DFT results

Al3Sc (space group Pm-3m), Cl trapped at a vacancy of Sc, Cl next to 12 Al, including the vacancy's formation, Cl taken from HCl with release of H2, removed Sc referred to the pure element by r2SCAN+rVV10 on rescaled r2SCAN geometries (remark: not checked against measurements) => solution energy E_sol excluding zero-point energy 4.11 eV, zero-point-corrected dissolution energy (zero-point term from r²SCAN) 4.09 eV
a-InZnO (In:Zn = 1:3), O atom (bonded to 3 Zn; 2.72 Å from the defect) at interstitial H (charge +1; as a hydroxyl; nearest metals Zn at 2.3 Å, In at 2.7 Å, Zn at 2.7 Å, Zn at 2.8 Å and In at 2.8 Å) by HSE06 on r2SCAN geometries (remark: such values missed their lab check; a learned potential made the glass) => ¹⁷O C_Q 4.25 MHz
monoclinic AuAl (space group P2₁/m), Cl at the Al position, 2e Al site with nearest neighbour Au at 2.61 Å (β = 92°) by PBEsol (remark: not checked against measurements) => E_f − E_f,min for Cl sites, Au-rich limit bounded by zero native defect formation energy 0.20 eV, E_f − E_f,min for Cl sites, Al-rich limit bounded by zero native defect formation energy 2.12 eV, E_f − E_f,min for Cl sites at mid-range chemical potentials 1.16 eV
HfZrO4 (space group Pc), C on O's site next to interstitial H, polar orthorhombic phase, Hf and Zr in alternate (001) planes, charge +1, on the O site with 2 Zr at 2.04 to 2.16 Å and 1 Hf at 2.13 Å, atom: O with 1 C at 1.55 Å, 2 Zr at 2.16 to 2.27 Å and 1 Hf at 2.34 Å, 1.5 Å from the defect by r2SCAN => O Bader charge q (ground state) -1.20 e, O Bader charge variation ΔQ with respect to the perfect lattice 0.12 e
gaseous AlCl2(StBu), name: (tert-butanethiolato)dichloroaluminium by binary-encounter-Bethe (BEB) theory on Hartree-Fock orbitals with an ωB97M-V threshold (remark: not checked against measurements) => Maxwell-averaged electron ionisation rate coefficient ⟨σv⟩ at T_e = 2 eV 4.3e-16 m³/s, Maxwell-averaged electron ionisation rate coefficient ⟨σv⟩ at T_e = 3 eV 3.9e-15 m³/s, Maxwell-averaged electron ionisation rate coefficient ⟨σv⟩ at T_e = 5 eV 2.7e-14 m³/s, Maxwell-averaged electron ionisation rate coefficient ⟨σv⟩ at T_e = 10 eV 1.5e-13 m³/s
cation-deficient wurtzite Zn0.67Mg0.33O with 2.08% of cation sites vacant to compensate Al on 4.17% of cation sites, stress-free, one quasi-random Zn29Mg16Al2O48 cell by PBEsol (remark: not checked against measurements) => a-axis lattice constant 3.240 Å, cell length c 5.165 Å
germanium (space group Fd-3m, no. 227), intrinsic stacking fault (ISF) on (111), under 3% tensile strain along the plane's normal, counting the work against that constant stress by LDA on r2SCAN geometries (remark: not checked against measurements) => planar fault energy 62.5 mJ/m²
Ni/Si-terminated NiSi(111) slab with F substituted for one of its top-layer Si atoms, axes b < a < c, F relaxes off the site by BEEF-vdW on rescaled rev-vdW-DF2 geometries (remark: the same calculation in rev-vdW-DF2 missed its lab check on pure metals; metastable, as the impurity lies lower away from the site) => substitutional formation energy E_f (μ_F from gaseous HF minus 1/2 H2, μ_Si from bulk solid Si) -0.06 eV, energy of the impurity at this site relative to the same kind of site 4.9 Å deep (negative means more stable here) -2.66 eV
Cu_5/ZrN(100) (clean surface), unreacted with the surface by PBEsol (remark: the same calculation in r2SCAN+rVV10 missed its lab check; the flat form isn't level) => energy of the heaped or upright form less the flat-lying form -0.25 eV
gas-phase reaction AlMe2I → AlMe2 + I by a collision-limit estimate on ωB97M-V//PBE0-D3(BJ) (remark: not checked against measurements) => log10 of an upper bound on the high-pressure rate constant in s⁻¹ at 200 °C -23.6, log10 of an upper bound on the high-pressure rate constant in s⁻¹ at 300 °C -16.7, log10 of an upper bound on the high-pressure rate constant in s⁻¹ at 400 °C -11.8
gas-phase reaction W(tBu)Cl5 → WCl5 + tBu by a collision-limit estimate on ωB97M(2)//PBE0-D3(BJ) (remark: not checked against measurements; spin-orbit coupling is treated only roughly) => log10 of an upper bound on the high-pressure rate constant in s⁻¹ at 200 °C 12.1
reaction Mo(N(CH3)2)4* → Mo(N(CH3)2)3* + N(CH3)2* on Si-terminated tetragonal MoSi2(112) by optB88-vdW//rev-vdW-DF2 (remark: the same calculation in rev-vdW-DF2 missed its lab check; the path may rise further; the barrier may be too low, as DFT didn't follow the whole path; only an estimate, as no saddle converged) => forward barrier E_a,fwd, referenced to the adsorbed reactant 0.45 eV, transition-state energy relative to the gas-phase reactant -1.39 eV
amorphous 3:1:2 indium-gallium-zinc oxide, O atom (bonded to 2 In and 1 Ga; 3.42 Å from the defect) at an O vacancy (charge 0; the missing O was bonded to 1 In and 3 Zn; nearest metals In at 1.7 Å, Zn at 2.0 Å, Zn at 2.3 Å, Zn at 2.5 Å and Zn at 3.4 Å) by r2SCAN (remark: such values missed their lab check; a learned potential made the glass; it may ionize in a larger cell) => ¹⁷O C_Q 5.38 MHz, EFG tensor asymmetry 0.60
wurtzite cadmium selenide, N_Se defect, in the growth that favours it most, with chemical potentials relative to the elements of -1.03 eV for N and -1.45 eV for Se by r2SCAN+rVV10 with HSE06 band edges (remark: not checked against measurements) => formation energy at the VBM for charge state +3 4.08 eV, formation energy at the VBM for charge state +2 3.84 eV, formation energy at the VBM for charge state +1 3.94 eV, formation energy at the VBM for charge state 0 3.68 eV, formation energy at the VBM for charge state -1 3.87 eV, midgap formation energy 3.08 eV
I adatom on Si-terminated C54-TiSi2(111) with 15.4 preadsorbed Si atoms per nm², 1.36 nm² cell by r2SCAN+rVV10//rev-vdW-DF2 (remark: the same calculation in rev-vdW-DF2 missed its lab check on clean surfaces; the surface itself rearranges; the layer rearranges into a lower form than its reference; the layer is metastable) => adsorption energy (negative values indicate binding) -2.92 eV, weakening of adsorption relative to the clean surface (positive if weaker) -0.47 eV
Al at the Cu(111)/bilayer graphene coincidence interface, one solute atom per 0.66 nm², matched at 12:13 surface cells, rotated by 16.1°, graphene strained by -1.5% and -1.5% by RPBE+D4 (remark: not checked against measurements; an idealized interface, with no sites tried inside the graphene) => segregation energy at the most stable site, relative to a substitutional site in bulk Cu (negative = favorable segregation) -0.09 eV
ZrO2 (polar orthorhombic, No. 29) doped with Ba and W on 6.25% and 6.25% of the cation sites respectively, stress-free, one quasi-random Zr28Ba2W2O64 cell by r2SCAN+rVV10 => calculated density 6.241 g/cm3, effective frequency of the polar phonons 237 1/cm
electron-impact fragmentation of GeH3(NCO) gas into the positive ion GeH3⁺ and the negative ion NCO⁻ by ωB97M-V//ωB97X-D3(BJ) (remark: not checked against measurements) => thermochemical onset at 0 K 8.54 eV
gas-phase electron-impact dissociative ionization e + CHF2CF2CH2F → CHF2CFCH2F⁺ + F + 2e, parent molecule: 1,1,2,2,3-pentafluoropropane by B2GP-PLYP-D3(BJ)//ωB97X-D3(BJ) (remark: this method's mean absolute error is over its lab check's limit) => thermochemical onset at 0 K 13.68 eV
amorphous SiOCN with 11% H (modelled as Si40O40N18C10H14), one Ne atom, at one cell's bottleneck, in a ring of 7 Si, 2 N and 5 O atoms, centred 1.73 Å from the nearest atom of the undisturbed glass, closest contact Ne to O 2.31 Å by rev-vdW-DF2 on r2SCAN+rVV10 geometries (remark: not checked against measurements; the glass is a bond-switching model) => activation energy for permeation, from the gas phase to the top of the easiest path through the glass 1.19 eV, percolation barrier for diffusion through the glass, measured from the deepest site 1.29 eV
I-loss channel forming AlH⁻ in DEA to gaseous AlHI by CCSD(T)//ωB97X-D3(BJ) (remark: not checked against measurements) => thermochemical onset at 0 K 1.91 eV
free-standing (0001) film of 5 cation layers cut from layered hexagonal (P63/mmc) ZnO, indexed on a 3.4 × 3.4 × 4.4 Å cell, bare by HSE06 on r2SCAN+rVV10 geometries (remark: not checked against measurements) => surface energy γ (mean of both faces) 0.38 J m-2, excess energy over wurtzite bulk (P63mc) 227.4 meV per cation, energy of the crystal that it was cut from relative to the bulk wurtzite (P63mc) phase 132.1 meV per cation, unsigned vacuum potential jump ΔV_vac between opposite faces 0.00 eV
cluster of 2 Cu atoms on the clean rutile TiO2(110) surface, lowest form found, unreacted with the surface by HSE06+D3(BJ)//r2SCAN+rVV10 (remark: the same calculation in r2SCAN+rVV10 missed its lab check; depends on the slab's thickness) => energy released per atom on forming the adsorbed cluster from free gas-phase atoms (positive if exothermic) 2.15 eV
diamond cubic Si (space group Fd-3m), Ni on Si's site, net spin 0 μB at charge 0 and 1 μB at charge -1 by r2SCAN (remark: the spin is unsure) => mass-weighted lattice relaxation ΔQ between the 0 and -1 charge states 2.28 amu^½ Å, largest shift in atomic position between the relaxed 0 and -1 charge states 0.14 Å
gas-phase ion-pair formation e⁻ + InMe2(SiH3) → InMe(SiH3)⁺ + CH3⁻ + e⁻ by B2GP-PLYP-D3(BJ)//ωB97X-D3(BJ) (remark: not checked against measurements) => thermochemical onset at 0 K 8.47 eV
gold (space group Fm-3m, no. 225), S_i defect by r2SCAN + defect scattering theory => residual resistivity per atomic percent in the dilute limit 9.66 μΩ cm per at.%
gaseous Mo(EtCp)2H2⁻, doublet, anion of: bis(ethylcyclopentadienyl)dihydridomolybdenum by ωB97X-D3(BJ) (remark: the ion is at best metastable) => Hirshfeld N_α − N_β for each terminal H on the central Mo 0
gaseous GeCl(NH2)3, name: triaminochlorogermane by ωB97M-V//ωB97X-D3(BJ) => cation energy change on optimisation from the neutral molecule's geometry -0.99 eV
beta-Si3N4 (space group P63/m), vacancy on N's site, 2c (on the threefold axis) N site, charge +1 by HSE06 (remark: a lower structure may have been missed; this charge state may not be the stable one) => vacancy–Si distance (3 nearest Si atoms) 1.73 Å
cyclo-[CH(SiI)CHCHCHCH] on Si-terminated TaSi2(10-12) by RPBE//rev-vdW-DF2 (remark: the same calculation in rev-vdW-DF2 missed its lab check) => E_form using HI, SiH4, CH4 and H2 gases as references 5.81 eV
amorphous 1:2:1 indium-gallium-zinc oxide, O atom (neighbours Ga at 1.89 Å (which has 4 O), In at 2.22 Å (5 O), In at 2.23 Å (5 O), In at 2.44 Å (6 O); 1.75 Å from the defect) at an O vacancy (charge +2; the missing O was bonded to 2 In and 1 Ga; nearest metals Ga at 2.0 Å, In at 2.0 Å, In at 2.9 Å, In at 3.4 Å and Ga at 3.5 Å) by r2SCAN with a full core hole (remark: such values missed their lab check; a learned potential made the glass; includes a lasting rearrangement of the glass) => shift in the O K-edge absorption threshold with respect to the same atom without the defect -0.06 eV, change in oxygen K-edge X-ray absorption centroid energy from that of the same atom without the defect -0.06 eV
an isolated pair of neutral Ga and Rh atoms, lowest electronic state found by scalar-relativistic r2SCAN => energy of the HOMO with the atoms 1.3 Å apart -3.86 eV, energy of the HOMO with the atoms 1.4 Å apart -4.23 eV, energy of the HOMO with the atoms 1.5 Å apart -4.36 eV, energy of the HOMO with the atoms 1.6 Å apart -4.12 eV, energy of the HOMO with the atoms 1.8 Å apart -3.88 eV, energy of the HOMO with the atoms 2 Å apart -3.77 eV